compound	space group	system	theory	result
Os2 Th1	P6₃/mmc	-	r2SCAN meta-GGA	formation energy -0.3 eV/atom
Ag2 Ge1 Hg1 S1 Se3	Cm	temperature: 300	PET-OMAD, anharmonic (SCPH), on a structure that the potential relaxed and DFT didn't	lowest static frequency in the superlattice at 300 K by SCPH in a learned potential 14 cm⁻¹; static frequency of the softest mode that doubles the cell at 300 K by SCPH in a learned potential 14 cm⁻¹; static frequency of the lowest optical mode at Γ, if it's polar, at 300 K by SCPH in a learned potential 21 cm⁻¹; anharmonicity σ, with zero-point motion, at 300 K by SCPH in a learned potential 0.34; vibrational free energy at 300 K by SCPH in a learned potential -53.8 meV per atom; temperature from which it is stable by SCPH in a learned potential 0.0 K
Lu4 Ru3 Sc1	P4/mmm	-	r2SCAN meta-GGA	density 10.56 g/cm³; energy above competing phases 103 meV/atom; cohesive energy 5.41 eV/atom; states at Fermi level 0.64 per eV per atom
Al2 B1 La1 Ru2	P4/mmm	-	r2SCAN meta-GGA	net magnetic moment 0.0 μB/atom